First-principles data

At the HSE06 hybrid DFT level, Ca3Mn2O5 [Immm] shows a computed VBM–CBM gap of 0.00 eV.

According to r2SCAN meta-GGA, rhombohedral In2Al2P3As [R3m] (+3% isotropic strain within the (0001) plane) has a computed VBM–CBM gap of 1.26 eV.

According to HISS+SOC, tetragonal Au5AgSi [P4/mmm] has a computed VBM–CBM gap of 0.00 eV.

According to HSE06 hybrid DFT, rhombohedral W2NiAl3 [R-3m] (-4.5% strain along [0001], no Poisson relaxation) has a computed VBM–CBM gap of 0.00 eV.

According to HISS+SOC, rhombohedral GeSc2Se4 [R3m] has a computed VBM–CBM gap of 0.56 eV.

According to HSE12s, Mn3HgTe4 [P1] (+3% uniaxial strain along [010]) has a computed VBM–CBM gap of 1.86 eV.

According to DD-PBE0, Rb2GaScO4 [P2/m] has a computed VBM–CBM gap of 5.53 eV.

According to sX-LDA, trigonal Mg2STe [P3m1] (-2% [0001] uniaxial strain) has a computed VBM–CBM gap of 2.10 eV.

At the HSE06 hybrid DFT level, tetragonal SrScNiAs2 [I-4m2] shows a computed VBM–CBM gap of 0.00 eV.

At the DD-r2SCANH level, tetragonal CdMg4S4Se [I-4m2] (-1.5% isotropic strain within the (110) plane) shows a computed VBM–CBM gap of 4.57 eV.

According to HSE06 hybrid DFT, Cu2GaAl [C2/m] has a computed VBM–CBM gap of 0.00 eV.

At the HSE06 hybrid DFT level, orthorhombic LaZnP [Cmcm] shows a computed VBM–CBM gap of 0.00 eV.